Simulation summary

According to r2SCAN meta-GGA, BaO6Pb2Sr in I-42m has a maximum zone-centre phonon frequency ω_max of the modelled cell of 629.3 1/cm.
According to HSE06 hybrid DFT, AgBPd2 in R3m has an electronic density of states near the Fermi level (within about 0.2 eV) of 0.210 states/eV per atom and a mean magnitude of the group velocity on the Fermi surface of 8.501 10⁵ m/s.
According to LDA (VWN), BiF2S2Sb in Pmn2_1 (remark: doubtful: it includes the strain energy of another functional's geometry) has an enthalpy of mixing ΔH_mix from the Pnma end members BiSF and SbSF of 4.077 meV/atom.
According to HSE06 hybrid DFT, AlBP2 in P3m1 (using the GaBP2 cell parameters) has a lowest q = 0 optical phonon frequency ν_opt (minus sign if imaginary) of 82.78 1/cm.
According to PBE0, In2O3 in C2/m (-1.5% uniaxial strain along [100]) has a theoretical bandgap of 2.85 eV. When unstrained In2O3 (Ia-3) is measured, the band gap is 2.6 eV.
At the HSE06 hybrid DFT level, Ba6HfO8 in Fm-3m (remark: without LO-TO splitting) shows a highest optical phonon frequency at Γ of 561 1/cm.
At the DFT (PBEsol) level, Pt4RuTa in F-43m (using the TaRuNi4 cell parameters) (remark: without LO-TO splitting) shows a highest optical phonon frequency at Γ of 535 1/cm.
At the PET-MAD-S 1.6 (machine-learned potential) level, KTlSeS in Ima2 shows a cell volume per atom of 28.1 A^3/atom.